DFT results

| compound | case | theory | result |
|---|---|---|---|
| transition state in the aqueous cleavage of the Ge-Ge bond of Ge(GeH3)2(OH)-GeH3 (a cluster model of germanium) by acid hydrolysis with H3O⁺ | 3 further explicit waters, etchant at 1 mol/L, direct path with no adduct; at this point: Ge-O forms, Ge-Ge breaks and H transfer | B3LYP-D4/C-PCM | germanium–germanium separation along the bond to the leaving group 3.622 Å; absolute value of the imaginary frequency 45 cm^-1; bond-forming Ge–O distance 1.900 Å; bond angle between the attacking and departing groups 156 ° |
| the transition state in the aqueous oxidation of the Ge-Ge bond of GeH(GeH3)(OH)-GeH3 (a cluster model of germanium) by H2O2 with F⁻ | 3 further explicit waters, etchant at 1 mol/L, its parts already together, one-step oxidation; at this point: 2 Ge-O bonds form, Ge-Ge breaks, O-O breaks and 3 H transfers | B3LYP-D4/C-PCM | germanium–germanium separation along the bond to the leaving group 2.593 Å; absolute value of the imaginary frequency 487 cm^-1; bond-forming Ge–O distance 1.941 Å; bond angle between the attacking and departing groups 64 ° |
| first transition state in the aqueous cleavage of the Ge-Ge bond of Ge(GeH3)3-GeH3 (a cluster model of germanium) by water (helped by NH3) | 3 further explicit waters, etchant at 1 mol/L, direct path with no adduct; at this point: Ge-O forms, Ge-Ge breaks and 2 H transfers | B3LYP-D4/C-PCM | germanium–germanium separation along the bond to the leaving group 2.752 Å; absolute value of the imaginary frequency 56 cm^-1; bond-forming Ge–O distance 2.112 Å; bond angle between the attacking and departing groups 178 ° |
| the first intermediate in the aqueous cleavage of the Ge-Ge bond of Ge(GeH3)(OH)2-GeH3 (a cluster model of germanium) by HF2⁻ | 1 further explicit water, etchant at 1 mol/L, associative path; at this point: adduct | B3LYP-D4/C-PCM | germanium–germanium separation along the bond to the leaving group 2.441 Å; Ge–F bond distance (new bond) 2.067 Å; angle between the newly formed bond and the leaving-group bond 87 ° |
| the second intermediate in the aqueous cleavage of the Ge-Ge bond of Ge(GeH3)(OH)2-GeH3 (a cluster model of germanium) by HF | 6 further explicit waters, etchant at 1 mol/L, associative path; at this point: with the bond broken and a new group on the center | B3LYP-D4/C-PCM | germanium–germanium separation along the bond to the leaving group 4.195 Å; Ge–F bond distance (new bond) 1.797 Å; angle between the newly formed bond and the leaving-group bond 147 ° |
| transition state in the aqueous oxidation of the Ge-Ge bond of Ge(OH)2-Ge on an edge of a ten-atom cage cut from germanium and capped with H, as on a (100) face (a cluster model of germanium) by H2O2 | 3 further explicit waters, etchant at 1 mol/L, one-step oxidation; at this point: 2 Ge-O bonds form, Ge-Ge breaks and O-O breaks | B3LYP-D4/C-PCM | germanium–germanium separation along the bond to the leaving group 2.540 Å; absolute value of the imaginary frequency 359 cm^-1; bond-forming Ge–O distance 2.046 Å; bond angle between the attacking and departing groups 71 ° |